First-principles data

Compound; Space group; Case; Functional; Result; measured
hexagonal Hf4GaC3; No. 194; -; r2SCAN meta-GGA; bulk modulus 184 GPa; -
tetragonal Mg2CdZnSe4; No. 121; -; r2SCAN meta-GGA; "lattice thermal conductivity along a at 300 K by the Boltzmann equation in r2SCAN 8.12 W/(m K); lattice thermal conductivity along b at 300 K by the Boltzmann equation in r2SCAN 8.12 W/(m K); lattice thermal conductivity along c at 300 K by the Boltzmann equation in r2SCAN 6.60 W/(m K); free path beyond which half of the heat is carried at 300 K by the Boltzmann equation in r2SCAN 119.6 nm; mean lattice thermal conductivity with one isotope of each element at 300 K by the Boltzmann equation in r2SCAN 7.91 W/(m K); share of the heat-carrying phonons' scattering that is by four-phonon collisions at 300 K by the Boltzmann equation in r2SCAN 15.6 %"; -
rock-salt ScAs; -; -; r2SCAN meta-GGA; formation energy -1.59 eV/atom; formation enthalpy = -65.2 kcal/mol (NaCl structure)
2H-CuAlO2; -; -; Boltzmann equation in r2SCAN; "share of the lattice thermal conductivity that is tunnelling between modes at 300 K by the Boltzmann equation in r2SCAN 0.00 %; ratio of the best direction's lattice thermal conductivity to the worst's at 300 K by the Boltzmann equation in r2SCAN 1.44; lattice thermal conductivity in its worst direction at 300 K by the Boltzmann equation in r2SCAN 55.53 W/(m K); mean width of the phonons, as a share of their frequency, at 300 K by the Boltzmann equation in r2SCAN 1.40 %; mean lattice thermal conductivity in r2SCAN at 300 K 63.7 W/(m K)"; CuAlO2 (delafossite, R-3m): thermal conductivity = 3.5 W/(m K) (298 K)
KYO2; R-3m; (10-14) surface; r2SCAN meta-GGA; surface energy 0.68 J/m2; -
orthorhombic Mg2ZnSeS2; No. 36; -; r2SCAN+rVV10; lattice thermal conductivity in its best direction at 300 K by the Boltzmann equation in r2SCAN 12.62 W/(m K); -
triclinic Cu2Zn3Sb4O16; No. 1; -; derived from AMSET without the carriers' screening of phonons (r2SCAN's bands fitted to HSE06's, with spin-orbit coupling), and from the phonons' Boltzmann equation (r2SCAN+U); peak figure of merit with electrons at 900 K for the lattice scaled from 300 K 0.0232; -
Mg2Ni3O5; Immm; -; Boltzmann equation in r2SCAN+U; "share of the lattice thermal conductivity that is tunnelling between modes at 300 K by the Boltzmann equation in r2SCAN+U 1.69 %; mean width of the phonons, as a share of their frequency, in r2SCAN+U at 300 K 1.1 %"; -